Simulation summary

phosphorus (P) (space group #64), black-phosphorus-type structure, axes a < c < b, in shear on (010) along [101], other stresses relaxed
functional: r²SCAN+rVV10
distance between the P-P neighbours that the load stretches most (at 0% shear strain): 2.249 Å
distance between the P-P neighbours that the load stretches most (at 1.4% shear strain): 2.249 Å
distance between the P-P neighbours that the load stretches most (at 3.5% shear strain): 2.249 Å
distance between the P-P neighbours that the load stretches most (at 7% shear strain): 2.249 Å
distance between the P-P neighbours that the load stretches most (at 10.5% shear strain): 2.249 Å
distance between the P-P neighbours that the load stretches most (at 12.2% shear strain): 2.250 Å